Computed values

Formula; Space group; Method; Remark; ΔEf [eV atom⁻¹]; lab value
alpha-lead difluoride; -; DFT-LDA; doubtful: it includes the strain energy of another functional's geometry; -2.48; formation enthalpy -664 kJ/mol (orthorhombic)
TaTi3Si4; Pmmm, orthorhombic; PET-OMAD-S (machine-learned potential); -; -0.54; -